Calculated properties

With HSE06 hybrid DFT, we obtain for the carbon interstitial (C<sub>i</sub>) in 2H-molybdenum(IV) telluride (P6<sub>3</sub>/mmc) (remark: a lower state may be missing; a charge may not be stable; this method missed its lab check) a highest stable charge state of 2 e.
Calculations on a Si atom (bonded to 4 O at 1.57 to 1.74 Å; 2.2 Å from the defect's centre; 1.6 Å into the amorphous SiO2 from the interface) at an O vacancy (charge +2; 3.1 Å into the amorphous SiO2 from the interface) in a stack of amorphous SiO<sub>2</sub> capped with amorphous HfO<sub>2</sub> with r2SCAN ΔSCF on HSE06 geometries (remark: atoms' shifts narrowly missed their lab check; one small model of the interface; includes a wider rearrangement of the stack; the frozen core made Si's shifts 12% too large in test molecules; not converged with the cell's size) yield a Si 2p chemical shift relative to the same atom in the absence of the defect of 0.29 eV.
With HSE06 on r2SCAN+rVV10 geometries, we obtain for polar orthorhombic (Pca21) ZrO<sub>2</sub> with Ga on 3.12% of the cation sites and Nb on 3.12% of the cation sites (zero stress, one Zr<sub>30</sub>GaNbO<sub>64</sub> SQS supercell, best unconstrained minimum-energy path found for switching 32 f.u.) a calculated bandgap (at the transition state) of 4.90 eV.
With rev-vdW-DF2, we obtain for CO-precovered Mo(110) (12.5 CO per nm²) with adsorbed NH<sub>3</sub> (cell cross-section 1.12 nm^2) (remark: this method missed its lab check on clean surfaces) an adsorption energy E<sub>ads</sub> (negative = bound) of -1.00 eV and a shift in adsorption energy vs. the clean surface (positive if weaker) of 0.12 eV.
Calculations on the O atom (of those within 4 Å) whose 1s level changes most at interstitial H (charge -1) in a-In–Ga–Zn–O with cation ratio In:Ga:Zn = 1:2:1 with LAK ΔSCF on r2SCAN geometries (remark: not checked against measurements; a learned potential made the glass; without the cell's charged background, about 0.2 eV higher per unit of positive charge; most sites include a lasting rearrangement of the glass; most sites probably have a lower form) yield a mean O 1s core-level binding-energy shift over 15 sites (relative to the O mean in the defect-free film) of -0.36 eV, an O 1s binding energy minus its mean over O atoms in the defect-free film, lowest of 15 sites of -0.88 eV and a ΔBE(O 1s) relative to the O mean in the defect-free film (max of 15 sites) of 0.28 eV.
With harmonic transition-state theory on r2SCAN+rVV10//rev-vdW-DF2, we obtain for *SiHCl → *SiCl + *H on C54-TiSi<sub>2</sub>(111) (Si-terminated) (remark: the same calculation in rev-vdW-DF2 missed its lab check on barriers) a log10 of the forward rate coefficient in s⁻¹ at 200 °C of 6.5, a log10 of the forward rate coefficient in s⁻¹ at 300 °C of 7.6, a log10 of the forward rate coefficient in s⁻¹ at 400 °C of 8.4 and a common logarithm of the rate constant of the back reaction in s⁻¹ per site, at 300 °C and unit coverages of 9.0.
Calculations on D022 niobium trialuminide (I4/mmm) (D0₂₂ phase) with RPBE (remark: not checked against measurements) yield a G/A (ballistic) across (001) of 0.109 ×10¹⁵ S/m², a G/A (ballistic) across (100) of 0.0918 ×10¹⁵ S/m², a G/A (ballistic) across (110) of 0.0899 ×10¹⁵ S/m², a G/A (ballistic) across (101) of 0.101 ×10¹⁵ S/m², a G/A (ballistic) across (111) of 0.0960 ×10¹⁵ S/m² and a mean ballistic G/A, averaged over all planes of 0.103 ×10¹⁵ S/m².
With TASK on r2SCAN geometries, we obtain for R3m InGaZnO<sub>4</sub> with Sn substituted for 4% of the Ga atoms (4.9×10²⁰ cm⁻³) (crystalline, separate Ga and Zn layers, periodic dopants (q = 0), undoped r2SCAN cell, w/o SOC) (remark: not checked against measurements) a Fermi level relative to the conduction band minimum of the undoped host at the same electron concentration with a jellium background of 0.718 eV.
Calculations on one impact of a neutral 5 eV F atom on rearranged form of amorphous SiO2 with F (incident along the normal, aimed at a point 0.1 Å from the highest Si atom, on a line that passes 0.89 Å from F 0.8 Å above the top and 0.10 Å from Si 0.4 Å below the top, slab at 0 K, at the moment of the greatest force on the projectile) with RPBE on r2SCAN geometries (remark: not checked against measurements; one trajectory, not a mean; a learned potential made the glass) yield a potential energy referenced to the undisturbed surface and a distant projectile of 1.78 eV.
With HSE06 ΔSCF on r2SCAN+rVV10 geometries, we obtain for a Si atom (in SiH2; bonded to 2 H, and to Si and Ge of the surface) of reacted SiH2 (inserted into a surface Ge-Si bond) on hydrogen-passivated Si<sub>0.5</sub>Ge<sub>0.5</sub>(100)-2×1 surface (one H on each dimer atom) (surface coverage 0.82 nm⁻²) (remark: not checked against measurements; one random arrangement of the alloy; other products may be lower) a shift in Si 2p3/2 core ionisation energy relative to silicon attached to 2 H in SiH<sub>2</sub> gas of -3.83 eV.
Calculations on the complex of two titanium atoms replacing two copper atoms in cubic Cu (copper) (Fm-3m) (108-site supercell, 2.71 Å apart, on lattice sites 2.53 Å apart, sharing 4 host neighbours, parallel moments) with r2SCAN meta-GGA (remark: this method missed its lab check on indium's pairs in Cu and Ag; the interaction reaches far, so further shells and periodic images may matter) yield a binding energy of the complex (positive if association is favoured) of -0.078 eV.
Calculations on CNH<sub>2</sub>_ads → NH<sub>2</sub>_ads + C<sub>ads</sub> on Ni<sub>2</sub>Si(100) (δ phase, Ni surface termination, Miller indices for b < a < c) with rev-vdW-DF2 (remark: the surface itself rearranges) yield a stretched C-N bond length in the TS geometry (bond breaking) of 2.13 Å, a magnitude of the imaginary vibrational wavenumber at the saddle point, slab kept rigid of 288 1/cm, a q<sub>ads</sub>(TS), net Bader charge of -1.51 e and a zero-point energy correction to the forward activation energy of -0.07 eV.